Calculated properties

Calculations on a free-standing 1.87 nm thick (101) film of CuAl2 [I4/mcm] (30 atomic layers, both faces Al-terminated and cut 0.34 Å above the next Cu layer, 300 K, current along [1-1-1]) with RPBE on rescaled r2SCAN geometries (remark: not checked against measurements) yield a ballistic electrical conductance per unit transverse length of 15.1 G₀/nm, a Sharvin conductance per unit area of 0.614 ×10¹⁵ S/m², a bulk-normalized ballistic conductance per area of 0.632 and a (σ/τ)/(σ/τ)_bulk at equal constant τ of 0.398.
Calculations on an isolated 0.66 nm thick (111) slab of cubic elemental rhodium (Rh) [Fm-3m, no. 225] (3 atomic planes, ordered array of 8 F adatoms per nm² on the upper surface, at 300 K, current flow in the [1-21] direction) with RPBE on rescaled r2SCAN geometries (remark: not checked against measurements) yield a ballistic electrical conductance per unit transverse length of 13.8 G₀/nm, a Sharvin conductance per unit area of 1.60 ×10¹⁵ S/m², a bulk-normalized ballistic conductance per area of 0.709, a (σ/τ)/(σ/τ)_bulk at equal constant τ of 0.490 and a fraction of the adsorbate-free film's ballistic conductance along the same lattice direction of 0.809.
With PBEsol on rescaled r2SCAN geometries, we obtain for a free-standing 0.8 nm thick (0001) film of MoP [P-6m2] (5 atomic layers, both faces Mo-terminated, with 5.5 O atoms/nm² adsorbed in an ordered layer on the top face, 300 K, current along [11-20]) (remark: not checked against measurements) a ballistic electrical conductance per unit transverse length of 6.24 G₀/nm, a Sharvin conductance per unit area of 0.612 ×10¹⁵ S/m², a bulk-normalized ballistic conductance per area of 0.975 and a (σ/τ)/(σ/τ)_bulk at equal constant τ of 0.429.
Calculations on an isolated 0.41 nm thick (100) slab of cubic metallic silver (Ag) [Fm-3m, no. 225] (2 ML, T = 300 K, I ∥ [001]) with RPBE on rescaled r2SCAN geometries (remark: not checked against measurements) yield a ballistic conductance per unit width at E − EF = -0.2 eV of 4.97 G₀/nm, a ballistic conductance per unit width at E − EF = -0.1 eV of 5.09 G₀/nm, a ballistic conductance per unit width at E − EF = +0.1 eV of 5.30 G₀/nm and a ballistic conductance per unit width at E − EF = +0.2 eV of 5.40 G₀/nm.
Calculations on an isolated 0.68 nm thick (110) slab of tetragonal moly disilicide (MoSi2) [I4/mmm, no. 139] (3 atomic planes, ordered array of 5.6 Cl adatoms per nm² on the upper surface, at 300 K, current flow in the [1-10] direction) with PBEsol on rescaled r2SCAN geometries (remark: not checked against measurements) yield a ballistic electrical conductance per unit transverse length of 5.83 G₀/nm, a Sharvin conductance per unit area of 0.667 ×10¹⁵ S/m², a bulk-normalized ballistic conductance per area of 5.48, a (σ/τ)/(σ/τ)_bulk at equal constant τ of 3.12 and a fraction of the adsorbate-free film's ballistic conductance along the same lattice direction of 1.02.
Calculations on a free-standing 1.07 nm thick (100) film of Cu [Fm-3m] (6 atomic layers, with 7.8 O atoms/nm² adsorbed in an ordered layer on the top face, 300 K, current along [001]) with PBEsol on rescaled r2SCAN geometries (remark: not checked against measurements) yield a ballistic conductance per unit width at E − EF = -0.2 eV of 10.7 G₀/nm, a ballistic conductance per unit width at E − EF = -0.1 eV of 10.8 G₀/nm, a ballistic conductance per unit width at E − EF = +0.1 eV of 11.5 G₀/nm and a ballistic conductance per unit width at E − EF = +0.2 eV of 10.5 G₀/nm.
Calculations on an isolated 0.99 nm thick (0001) slab of hexagonal tungsten monocarbide (WC) [P-6m2, no. 187] (7 atomic planes, both outermost planes W, [11-20] transport at 300 K) with DFT (r2SCAN) (remark: not checked against measurements) yield a ballistic electrical conductance per unit transverse length of 6.01 G₀/nm, a Sharvin conductance per unit area of 0.469 ×10¹⁵ S/m², a bulk-normalized ballistic conductance per area of 1.77 and a (σ/τ)/(σ/τ)_bulk at equal constant τ of 1.71.
With PBEsol + non-self-consistent spin-orbit coupling on rescaled r2SCAN geometries, we obtain for an isolated 0.94 nm thick (10-10) slab of hexagonal elemental ruthenium (Ru) [P63/mmc, no. 194] (conduction along [1-210] at 300 K, 8 layers of atoms, each face ending in Ru and cut 0.78 Å above the layer beneath) (remark: not checked against measurements; functionals differ widely on its moments) a ballistic conductance per unit width at E − EF = -0.2 eV of 15.8 G₀/nm, a ballistic conductance per unit width at E − EF = -0.1 eV of 15.6 G₀/nm, a ballistic conductance per unit width at E − EF = +0.1 eV of 18.0 G₀/nm and a ballistic conductance per unit width at E − EF = +0.2 eV of 18.7 G₀/nm.
With RPBE on rescaled r2SCAN geometries, we obtain for a free-standing 1.77 nm thick (111) film of RuSi [Pm-3m] (21 atomic layers, both faces Si-terminated, 300 K, current along [1-21]) (remark: not checked against measurements) a ballistic conductance per unit width at E − EF = -0.2 eV of 12.3 G₀/nm, a ballistic conductance per unit width at E − EF = -0.1 eV of 11.4 G₀/nm, a ballistic conductance per unit width at E − EF = +0.1 eV of 9.76 G₀/nm and a ballistic conductance per unit width at E − EF = +0.2 eV of 8.02 G₀/nm.
With PBEsol on rescaled r2SCAN geometries, we obtain for a free-standing 0.42 nm thick (110) film of TiAl [P4/mmm] (indices of the four-atom cell, 3 atomic layers, both faces Al-terminated, 300 K, current along [001]) (remark: not checked against measurements) a ballistic conductance per unit width at E − EF = -0.2 eV of 4.77 G₀/nm, a ballistic conductance per unit width at E − EF = -0.1 eV of 3.91 G₀/nm, a ballistic conductance per unit width at E − EF = +0.1 eV of 3.63 G₀/nm and a ballistic conductance per unit width at E − EF = +0.2 eV of 3.61 G₀/nm.
With DFT (r2SCAN), we obtain for an isolated 0.61 nm thick (100) slab of cubic scandium trialuminide (Al3Sc) [Pm-3m, no. 221] (3 atomic planes, Al termination on each side, ordered Cl adsorption on the top surface at 6 atoms nm⁻², [011] transport at 300 K) (remark: not checked against measurements) a ballistic electrical conductance per unit transverse length of 4.62 G₀/nm, a Sharvin conductance per unit area of 0.584 ×10¹⁵ S/m², a bulk-normalized ballistic conductance per area of 1.02, a (σ/τ)/(σ/τ)_bulk at equal constant τ of 0.874 and a fraction of the adsorbate-free film's ballistic conductance along the same lattice direction of 0.850.
With PBEsol on rescaled r2SCAN geometries, we obtain for an isolated 0.78 nm thick (111) slab of cubic ruthenium monoaluminide (RuAl) [Pm-3m, no. 221] (9 atomic planes, both outermost planes Al, [10-1] transport at 300 K) (remark: not checked against measurements) a ballistic electrical conductance per unit transverse length of 5.19 G₀/nm, a Sharvin conductance per unit area of 0.520 ×10¹⁵ S/m², a bulk-normalized ballistic conductance per area of 0.379 and a (σ/τ)/(σ/τ)_bulk at equal constant τ of 0.194.
Calculations on a free-standing 0.73 nm thick (111) film of Mo [Im-3m] (8 atomic layers, with 5.8 Cl atoms/nm² adsorbed in an ordered layer on the top face, 300 K, current along [1-21]) with DFT (r2SCAN) (remark: not checked against measurements) yield a ballistic electrical conductance per unit transverse length of 5.58 G₀/nm, a Sharvin conductance per unit area of 0.594 ×10¹⁵ S/m², a bulk-normalized ballistic conductance per area of 0.498, a (σ/τ)/(σ/τ)_bulk at equal constant τ of 0.152 and a fraction of the adsorbate-free film's ballistic conductance along the same lattice direction of 0.769.
Calculations on an isolated 1.06 nm thick (110) slab of cubic IrAl [Pm-3m, no. 221] (5 atomic planes, ordered array of 7.9 O adatoms per nm² on the upper surface, at 300 K, current flow in the [001] direction) with RPBE on rescaled r2SCAN geometries (remark: not checked against measurements) yield a ballistic conductance per unit width at E − EF = -0.2 eV of 9.88 G₀/nm, a ballistic conductance per unit width at E − EF = -0.1 eV of 10.0 G₀/nm, a ballistic conductance per unit width at E − EF = +0.1 eV of 9.83 G₀/nm and a ballistic conductance per unit width at E − EF = +0.2 eV of 9.52 G₀/nm.
With DFT (r2SCAN), we obtain for an isolated 3.13 nm thick (100) slab of cubic rhodium aluminide (RhAl) [Pm-3m, no. 221] (21 atomic planes, both outermost planes Al, [010] transport at 300 K) (remark: not checked against measurements; magnetic here, unlike the bulk, perhaps spuriously) a ballistic electrical conductance per unit transverse length of 20.7 G₀/nm, a Sharvin conductance per unit area of 0.512 ×10¹⁵ S/m², a bulk-normalized ballistic conductance per area of 1.09, a (σ/τ)/(σ/τ)_bulk at equal constant τ of 0.934 and a fraction of the ballistic conductance carried by the more conductive spin channel of 50 %.
Calculations on an isolated 3.02 nm thick (0001) slab of hexagonal osmium (Os) [P63/mmc, no. 194] (14 ML, T = 300 K, I ∥ [1-100]) with PBEsol on rescaled r2SCAN geometries (remark: not checked against measurements) yield a ballistic electrical conductance per unit transverse length of 47.6 G₀/nm, a Sharvin conductance per unit area of 1.22 ×10¹⁵ S/m², a bulk-normalized ballistic conductance per area of 1.08 and a (σ/τ)/(σ/τ)_bulk at equal constant τ of 0.986.